crystal & space group & case & functional & remark & result \\
\hline
C-type Sc$_2$O$_3$ & - & Au at an interstitial site (Au$_{\mathrm{i}}$) & r2SCAN & the spin is unsure; a lower state may be missing & Au local moment for q = +2 (PAW sphere) 0.39 μB \\
polar Pca2_1 HfO$_2$(001) slab between the (110) faces of two tungsten electrodes shorted together & - & 8 cation planes thick, bcc W strained to fit the film, abrupt single-domain model, polarization counted from cubic fluorite, with 1 O removed for each outermost cation at its top interface, polarized toward the top interface, at the interface that the polarization points toward & r²SCAN+rVV10 & not checked against measurements; the film reconstructed here & areal density of Hf(film)–W(electrode) contacts 31.8 per nm²; minimum distance between Hf in the film and W in the electrode 2.67 Å; ⟨d⟩ of Hf(film)–W(electrode) contacts 3.18 Å \\
platinum at the coincidence-lattice interface of rhodium (111) with the aluminum-terminated (0001) face of α-phase Al$_2$O$_3$ & - & substituting for Rh 3.2 Å from the interface plane, one solute atom per 0.75 nm², matched at 3:1 surface cells, rotated by 30°, Al2O3 strained by -2.2% and -2.2% & r2SCAN & not checked against measurements; an idealized interface, with no sites tried inside the Al2O3; the cell's two interfaces act on each other across the thin layer; the host has moments that may be an artifact & solute segregation energy, referenced to a substitutional site in bulk Rh (negative values favour segregation) 0.07 eV \\
1T-HfS$_2$ & P$\bar{3}$m1 & Pd at an interstitial site (Pd$_{\mathrm{i}}$) & HSE06 & a lower state may be missing; less sure for a partly filled d or f shell; a charge may not be stable; this method missed its lab check & (+1/+2) thermodynamic transition level above the valence band edge 0.60 eV; (+1/+2) thermodynamic transition level below the conduction band edge 1.26 eV; (0/+1) thermodynamic transition level above the valence band edge 0.76 eV; donor ionization energy (0/+1) 1.10 eV \\
isolated Ni adatom on Ti(0001) under 3% biaxial compressive strain & - & - & PBEsol & the program warned about an electronic state; the clean slab's structure differs between functionals & adatom–Ti bond length (shortest) at the lowest-barrier diffusion transition state 2.25 Å; transition-state height above the clean surface's topmost atom, for the lowest-barrier hop 1.30 Å; magnitude of the Hirshfeld atomic spin population N↑ − N↓ of the adatom at the easiest hop's saddle point 0.00 μB \\
amorphous InGaZnO4 with 6.9 OH per nm² & - & band of the Ga-O stretch of O bonded to Al, Ga and In (mixed with the symmetric In-O stretch of O bonded to Al, Ga and In; one mode per cell) at the reacting site after the step O-H* + O-AlMe2* → (O)2AlMe* + CH4 (earlier: AlMe3 monomer binds at O-H and loses Me as CH4), 1.2 nm² cell & r²SCAN+rVV10 & one small patch, and a learned potential made the glass; noisy force constants; the product may have lower forms & bond-projected interatomic force constant in Cartesian coordinates 9.8 eV/Å²; proportion of the band due to the named motion 57 % \\
gas-phase dissociative electron attachment e⁻ + YCl2(OtBu) → YCl2⁻ + OtBu & - & - & B2GP-PLYP-D3(BJ)//ωB97X-D3(BJ) & not checked against measurements & reaction threshold energy from thermochemistry at 0 K 3.68 eV \\
gaseous GaMe(SH) & - & name: methyl(sulfanyl)gallium & binary-encounter-Bethe (BEB) theory on G0W0 levels//ωB97X-D3(BJ) & not checked against measurements & 8 eV total electron ionisation (EI) cross-section 0.0352 Å²; 10 eV total electron ionisation (EI) cross-section 0.365 Å²; 12 eV total electron ionisation (EI) cross-section 1.20 Å²; 15 eV total electron ionisation (EI) cross-section 2.67 Å²; 20 eV total electron ionisation (EI) cross-section 5.32 Å²; 30 eV total electron ionisation (EI) cross-section 8.58 Å² \\
hydroxylated monoclinic ZrO2(-111), with 4.5 bridging OH per nm² & - & surface Zr atom (bonded to 6 O, and to C of the adsorbate; 1.6 Å below the adsorbate-free surface's top heavy atom) beside intact adsorbed hexafluorobutadiene, coverage 0.75 per nm² & r²SCAN ΔSCF on r²SCAN+rVV10 geometries & its lab check passed, but had no case like this; less sure for a transition metal in a compound & XPS chemical shift of Zr 3d5/2 from the substrate component -0.46 eV; initial-state component of the Zr 3d5/2 binding energy shift with respect to the substrate line -0.49 eV; final-state component of the Zr 3d5/2 CLS (referenced to the substrate line) 0.03 eV \\
dissociation of adsorbed CH$_3$CH(CH$_3$)OH into CH$_3$C(CH$_3$)OH* and H* on Ru(0001) bearing 1.3 2,3-dimethyl-1,3-butadiene per nm² & - & 1.59 nm² cell, dmbd: 2,3-dimethylbutadiene & RPBE//rev-vdW-DF2 & any barrier to entering the layer is left out & E$_{TS}$ − E(gas-phase reactant) 1.30 eV \\
a-Al$_2$O$_3$-coated a-InGaZn$_4$O$_7$ & - & W on Zn's site with added H (charge +5; 1.9 Å into the amorphous InGaZn4O7 from the interface; nearest its centre are O at 0.9 Å, H at 1.3 Å and W at 1.3 Å) in a stack & PBEsol on HSE06 geometries & atoms' shifts narrowly missed their lab check; one small model of the interface; includes a wider rearrangement of the stack; an unsure alignment & initial-state O 1s BE with the defect minus that without it, for one atom 0.9 Å from the defect center 0.80 eV; initial-state O 1s BE with the defect minus that without it, for one atom 1.8 Å from the defect center 1.50 eV; change in O 1s binding energy on introducing the defect (initial-state model, single atom, lower in value of 2 kinds of site 2.2 Å from the defect centre) 0.99 eV; defect-induced ΔE$_B$(O 1s) (initial state, one atom 2.2 Å from the defect center, higher of 2 distinct values there) 1.41 eV; initial-state O 1s BE with the defect minus that without it, for one atom 2.6 Å from the defect center 0.85 eV; initial-state Zn 2p BE with the defect minus that without it, for one atom 2.8 Å from the defect center 0.54 eV \\
OsAl & Pm-3m & Ga migration by the vacancy mechanism, on Os's site, paired with a vacancy of Os & RPBE on r²SCAN geometries & not checked against measurements & solute–vacancy binding energy (positive = attractive) 0.27 eV \\
Si2 Zr1 & Cmcm & Cd solute, rich limits set by the pure elements or spontaneous vacancies, ignoring other compounds & optB86b-vdW on r²SCAN geometries & not checked against measurements & equilibrium E$_a$ for interstitial diffusion from the ground-state site, Zr-rich 5.11 eV; equilibrium E$_a$ for interstitial diffusion from the ground-state site, Si-rich 4.10 eV \\
amorphous oxide of In and Ga in the atomic ratio 1:2 & - & O atom (bonded to 1 In and 2 Ga; 2.90 Å from the defect) at interstitial H (charge +1; as a hydroxyl; nearest metals Ga at 2.3 Å, Ga at 2.4 Å, In at 2.5 Å, Ga at 3.0 Å and In at 3.0 Å) & r2SCAN & such values missed their lab check; a learned potential made the glass; the sign means little, as η is near 1 & nuclear quadrupole coupling constant C_Q of ¹⁷O -2.33 MHz; asymmetry parameter η of the electric field gradient tensor 0.98 \\
amorphous multicomponent oxide with In, Ga and Zn cations in a mole ratio of 2:3:1 & - & Ga atom (bonded to 4 O; 2.83 Å from the defect) at interstitial H (charge -1; as H on metal; nearest metals In at 1.8 Å, In at 2.1 Å, Ga at 2.7 Å, Ga at 2.8 Å and In at 3.2 Å) & r2SCAN & such values missed their lab check; a learned potential made the glass; the structure isn't a minimum in HSE06; usually not the lowest form at this charge; includes a lasting rearrangement of the glass & C_Q(⁷¹Ga) -22.2 MHz; asymmetry parameter η of the electric field gradient tensor 0.77 \\
Ca2Pt2Cd & Immm & - & r2SCAN & not checked against measurements & Ca s-orbital share of the PDOS at E$_F$ 29 %; PDOS_Ca-p(E$_F$)/ΣPDOS(E$_F$) 5 %; Ca d contribution to the projected density of states at the Fermi level 13 %; Pt s-orbital share of the PDOS at E$_F$ 9 %; PDOS_Pt-p(E$_F$)/ΣPDOS(E$_F$) 11 %; Pt d contribution to the projected density of states at the Fermi level 18 % \\
W(NtBu)2(NMe2)2 adsorbed on fluorinated bixbyite In2O3(111), with 3.4 bridging F per nm² & - & coverage 0.56 per nm², intact & rev-vdW-DF2//r²SCAN+rVV10 & not checked against measurements; a bond of the surface opens & adsorbate binding energy E$_b$ (more negative = stronger binding) -1.66 eV \\
wurtzite Al$_{0.75}$Sc$_{0.25}$N doped with O (6.25% of anion sites), charge-compensated by cation vacancies (2.08% of cation sites) & - & (0001) film at -2% biaxial strain, one quasi-random Al35Sc12N45O3 cell, uniform polarization reversal through the layered hexagonal structure & r²SCAN+rVV10 & - & V$_{TS}$ per cation 19.76 Å^3; axial ratio c/a at the transition state 1.451; theoretical band gap (at the transition state) 2.31 eV \\
adsorbate-free Cu (111) facet & - & C atom (bonded to H, 2 C and Sc; one of 10 alike) of intact adsorbed ScCp3, coverage 1.14 per nm² & r²SCAN ΔSCF on r²SCAN+rVV10 geometries & not checked against measurements; partly dissociated, with a bond stretched by over 18%; a charge-transfer final state, so the main line may lie higher & core-level C 1s binding-energy shift (relative to C bonded to H, 2 C and Sc in gaseous ScCp3, after adding the adsorbate-free surface's work function) 0.08 eV; final-state (screening) part of the C 1s shift (relative to C bonded to H, 2 C and Sc in gaseous ScCp3, after adding the adsorbate-free surface's work function) -1.62 eV \\
V_O–H complex near the Al$_2$O$_3$/cation-terminated In$_{0.5}$Ga$_{0.5}$As(001) interface & - & 0.1 Å into the In0.5Ga0.5As from interface 1, the upper cation-terminated (001) face of In0.5Ga0.5As against Al2O3 & HSE06 & one site in one model; shallow levels aren't counted; the passivant doesn't stay bonded at the defect & stable charge state across the In$_{0.5}$Ga$_{0.5}$As band gap 1 e \\
zinc-blende GeSi & - & C at an interstitial site (C$_{\mathrm{i}}$), ordered model, charge +1, 1 unpaired electron & HSE06 (partly with r²SCAN force constants) + T-matrix & not checked against measurements; leaves out scattering by the defect's spin or reorientation; from a small supercell, whose images affect the defect strongly; the real, disordered material conducts heat much less well & minimum resonant phonon-scattering frequency, sharp or broad, from the phase shifts δ(ω) 2.1 THz \\
SiO$_2$/Si$_{0.5}$Ge$_{0.5}$(001) stack with the Si$_{0.5}$Ge$_{0.5}$ coherently strained to silicon & - & O atom (bonded to 2 Si at 1.63 to 1.64 Å with an angle of 132°; 2.5 Å from the defect's centre; 2.8 Å into the amorphous SiO2 from the interface) at an O vacancy (charge 0; 2.7 Å into the amorphous SiO2 from the interface) in a stack & r²SCAN ΔSCF on HSE06 geometries & atoms' shifts narrowly missed their lab check; one small model of the interface; the alloy is an ordered stand-in & O 1s core-level shift relative to the same atom in the defect-free structure -0.31 eV \\
β-Si$_3$N$_4$ & - & P replacing Si (P$_{\mathrm{Si}}$), charge -3, P relaxed off the site, like an interstitial beside a vacancy, no free-carrier scattering, 1e20 defects/cm³, averaged over directions & PBEsol (partly with r²SCAN force constants) + T-matrix and Boltzmann transport & the same calculation in r2SCAN missed its lab check on dopants that give free carriers; the defect's scattering is probably a little low; may not be converged in the phonon mesh; this method makes the pure crystal's conductivity far too high & lattice thermal conductivity κ$_L$ at 300 K including only the force-constant perturbation of the defect 68.4 W/(m K) \\
AlCl3 adsorbed on Al-terminated θ-CuAl2(001) precovered with 2.2 dmap per nm² & - & 1.83 nm² cell, dmap: 1-dimethylamino-2-propoxide & RPBE//rev-vdW-DF2 & the same calculation in rev-vdW-DF2 missed its lab check on clean surfaces; the surface itself rearranges; the layer rearranges into a higher form than its reference, and a lower one may exist & adsorption energy ΔE$_{ads}$ (exothermic negative) -0.34 eV \\
free monolayer of h-BN & - & one impact of a neutral 25 eV F atom, incident along the normal, on a line that passes 0.71 Å from B at the top and 0.73 Å from N at the top, slab at 0 K, depths below the host's highest atom, negative above it & r²SCAN molecular dynamics & one trajectory, not a mean & depth of the impinging particle after 49.5 fs of simulation time 0.03 Å; depth of the impinging particle after 76.5 fs of simulation time 0.57 Å; depth of the impinging particle after 134.2 fs of simulation time -0.99 Å; depth of the impinging particle after 226.3 fs of simulation time -1.28 Å; depth of the impinging particle after 303.9 fs of simulation time -1.35 Å; depth of the impinging particle after 416.8 fs of simulation time -1.05 Å \\
amorphous In-Ga-Zn oxide (In:Ga:Zn = 3:1:1) & - & In atom (bonded to 6 O at 2.06 to 2.31 Å), defect-free, quenched sample 7 & r2SCAN & such values missed their lab check, which had only other elements; a learned potential made the glass & ¹¹⁵In quadrupole coupling C_Q (eQV_zz/h) -140 MHz; asymmetry parameter η of the electric field gradient tensor 0.68 \\
reaction CoCp(CO)2(g) + 5 NH3(g) → Co(s) + 5 HCN(g) + 2 CO(g) + 15/2 H2(g) & - & - & optB88-vdW//rev-vdW-DF2 & this method missed its lab check, putting depositions too far uphill & electronic contribution to the reaction energy 11.18 eV; ΔG at 200 °C with each gas at 1 bar 3.82 eV; ΔG at 300 °C with each gas at 1 bar 2.67 eV; ΔG at 400 °C with each gas at 1 bar 1.50 eV \\
N diffusion along the coincidence interface of Rh(111) with β-Si$_3$N$_4$(0001) & - & matched at 25:3 surface cells, rotated by 30°, Si3N4 strained by 2% and 2% & PBEsol & the same calculation in r2SCAN missed its lab check; an idealized interface & E$_{seg}$ relative to the most stable bulk Rh site (negative = bound) -1.05 eV \\
polar Pca2₁ phase of ZrO$_2$ with 6.25 cat.% Sr and 6.25 cat.% W & - & stress-free, one quasi-random Zr28Sr2W2O64 cell, uniform polarization reversal with the polar and spacer layers swapping roles & LDA & the same calculation in r2SCAN+rVV10 missed its lab check; real films switch at far lower fields & forward-switching intrinsic E$_c$, from the steepest gradient of the energy–polarization path 7.9 MV/cm; backward-switching intrinsic E$_c$, from the steepest gradient of the energy–polarization path 9.0 MV/cm \\
Hf1 O4 Zr1 & Pc & C replacing O (C$_{\mathrm{O}}$), on the O site with 2 Hf + 2 Zr neighbours at a mean 2.19 Å, net spin 0 μB at charge +4 and 1 μB at charge +3, in a metastable form at charge +4 & r2SCAN & it has rearranged away from the named sites; such values missed their lab check & relaxation energy in charge state +4, from the equilibrium geometry of charge state +3 1.31 eV; S (q = +4, from the q = +3 geometry) 36; effective mode energy in charge state +4, one-dimensional +4/+3 configuration coordinate 31 meV; relaxation energy in charge state +3, from the equilibrium geometry of charge state +4 1.36 eV; S (q = +3, from the q = +4 geometry) 34; effective mode energy in charge state +3, one-dimensional +4/+3 configuration coordinate 36 meV \\
CH$_2$C(CH)N* dissociating to CH$_2$CN* + CH* on Al/Cu-terminated η2 CuAl(001) in the b < c < a axis convention & - & - & harmonic transition-state theory on r²SCAN+rVV10//rev-vdW-DF2 & the same calculation in rev-vdW-DF2 missed its lab check on barriers & log10 of the reverse rate constant in s⁻¹ at 300 °C, per site at unit coverages -1.9 \\
α-cristobalite SiO$_2$(101) with a surface NH$_2$ density of 4.9 nm⁻² & - & C atom (in C4H10AlO; bonded to 3 H and C; one of 2 alike) of the adsorbed product of the step N-H* + AlMe2(OiPr) → N-AlMe(OiPr)* + CH4, coverage 0.61 per nm² & r²SCAN+rVV10 & one of several forms of this termination; the surface is metastable, as it has a lower form; the product may have lower forms & bond length d(C-H) 1.09 Å; carbon–carbon bond length 1.52 Å; height along the surface normal, measured from the adsorbate-free slab's topmost heavy atom 1.5 Å \\